Computed values

SrMg$_2$Au$_2$Sn$_2$ [R$\bar{3}$m, #166] by hybrid DFT (HSE06) -> computed band gap 0.00 eV
Pb2HfTiO6 [P4/mmm], P4/mmm order with 67% unlike pairs by hybrid DFT (HSE06) -> volume 13.1 Å³ per atom
Sr$_2$WAgO$_6$ [C2/m, #12], +2.4% [001] uniaxial strain by DFT (r2SCAN) -> density of states within about 0.2 eV of the Fermi level 0.301 states/eV per atom, energy relative to the unstrained cell 2.977 meV/atom, uniaxial stress, positive in tension 2.994 GPa
MnCoPd$_2$Ni$_8$ [P$\bar{1}$, #2], +2.4% biaxial (001) strain at constant perpendicular cell length by DFT (PBEsol) -> net moment 0.92 μB per atom
TiMnIr [Imma] by DFT (PBEsol) -> computed band gap 0.00 eV
Pt$_2$Al$_3$ [P6$_3$/mmc, #194], 6 GPa by WC -> density of states within about 0.2 eV of the Fermi level 0.397 states/eV per atom
Fe$_3$Pd$_2$Pt$_4$Ni$_3$ [P2/m, #10] by DFT (PBEsol) -> density 14.11 g/cm³, mean distance to the nearest neighbour 2.618 Å, lattice constant a 5.257 Å, lattice constant b 3.807 Å, lattice constant c 8.177 Å, β of the conventional cell 106.0 °
AgPtIn$_3$ [P2/m, #10] by PET-OMat-S (machine-learned potential) -> lowest optical phonon at the zone centre (negative if imaginary) 29.42 cm⁻¹
Ta$_6$PtAl [Pm$\bar{3}$, #200] by DFT (PBEsol) -> density of states within about 0.2 eV of the Fermi level 1.227 states/eV per atom, shear modulus (Hill average) 101.9 GPa, Young's modulus (Hill average) 264.7 GPa, elastic constant C11 411.2 GPa, elastic constant C12 123.0 GPa, elastic constant C44 80.59 GPa
Ge$_3$SeTe$_2$ [Pmmn, #59] by PET-OMat-S (machine-learned potential) (remark: without LO-TO splitting) -> top optical phonon 174 cm⁻¹
Ti$_3$TaAl$_2$C$_2$ [P3m1, #156] by WC -> computed band gap 0.00 eV
CaFeIrGe2 [I-4m2], +0.75% biaxial strain in the (100) plane by DFT (PBEsol) -> net moment 0.17 μB per atom
UVC$_2$ [Pnma, #62], +0.75% [001] uniaxial strain by hybrid DFT (HSE06) -> computed band gap 0.00 eV
kagome LuMn$_6$Sn$_6$ by DFT (PBE) -> volume 17.6 Å³ per atom
Mg$_4$Zn$_4$S$_7$Se [P3m1, #156], (10$\bar{1}$0) in-plane biaxial strain of -3% by AM05 -> computed band gap 2.12 eV
SrScAuSe3 [P21/m] by DFT (r2SCAN) (remark: doubtful: the gap is so narrow that the bands may be crossed or inverted) -> computed smallest direct gap 0.065 eV